Calculated properties

| Compound | Symmetry | Case | Method | Remark | Result | measured |
|---|---|---|---|---|---|---|
| Cl2NbP2Sb | P-6m2 | - | DFT (LDA) | - | mean density of states in a window of roughly ±0.2 eV centred on EF 0.460 states/eV per atom | - |
| K2PdCl4 | P4/mmm | +1.5% biaxial strain in the (001) plane | PET-OMAD-S+D3(BJ) (machine-learned potential) | - | energy difference ΔE with respect to the unstrained lattice 1.299 meV/atom; ⟨σ∥⟩ (tension positive) 0.511 GPa | - |
| Ca2LaMn4O8 | Amm2 | - | PBE+U | - | cell length a 3.755 Å; lattice constant b 4.148 Å; c 27.52 Å | - |
| LaPd2Si3 | P6/mmm | on the lattice of LaPd2Ga3 | DFT-PBEsol | without LO-TO splitting | highest-frequency Γ mode without LO–TO splitting 319 1/cm | - |
| fluorite-type MgF2 | Fm-3m | - | GW (G₀W₀@PBE) | - | calculated Eg (direct) 11.06 eV | MgF2 (P42/mnm): band gap = 12.2 eV |
| F4InK | I4/mcm | - | PBEsol+D3(BJ) | doubtful: it includes the strain energy of another functional's geometry | formation energy from the elements -2.61 eV atom⁻¹ | - |
| SSe3W2 | Pmn21 | (001) in-plane biaxial strain of -2.25% | MACE-MPA-0+D3(BJ) (machine-learned potential) | - | energy difference ΔE with respect to the unstrained lattice 14.98 meV/atom; ⟨σ∥⟩ (tension positive) -5.410 GPa | - |
| GaIn2Sb3 | P3m1 | - | B3PW91 | doubtful: the step to a band edge, which was taken from another method's bands, may not hold here | calculated band-gap energy 0.45 eV | - |